First-principles data

At the GFN1-xTB (tight binding) level, TiMoSSe3 (space group P3m1, no. 156) (-3% (0001) biaxial strain) (remark: doubtful: it relaxed to a cell whose proportions differ from the given one's by over 8%) shows an E(ε) − E(0) of 15.32 meV per atom and a direction-averaged in-plane stress σip (positive for tension) of -4.705 GPa.
According to r²SCAN, SnSi3 (space group P3m1, no. 156) ([11-20]–[0001] shear strain: +4.5%) has a mean nearest-neighbour (NN) spacing of 2.431 angstrom, a shortest Sn–neighbor distance in the first coordination shell of 2.511 angstrom and a longest Sn–X distance (X = first-shell neighbor) of 2.719 angstrom.
At the GGA-PBEsol level, C15 ThIr2 shows a bulk modulus of 225 GPa.
At the r²SCAN+D3(BJ) level, Bi3V3N8 (space group Pm) shows an electron effective mass of 0.85 m0.